Calculated properties

Q: What does PET-MAD-S 1.6 (machine-learned potential) give for Ba4AsTe2I (space group I4/mmm, no. 139) (in the Ba4SbTe2I lattice)?
A: The Voigt–Reuss–Hill shear modulus is 15.09 GPa, the Young's modulus (Voigt–Reuss–Hill average) is 37.09 GPa, the c11 is 56.40 GPa, the c12 is 7.64 GPa, the c13 is 7.91 GPa and the c33 is 46.02 GPa.

Q: What does DD-RSH-CAM+SOC give for AgScTe2 (space group P3m1, no. 156)?
A: The computed band gap is 1.1 eV.